Calculated properties

With r2SCAN, we obtain for Ga2MgGeO6 (R3) a formation energy per atom of -2.19 eV/atom.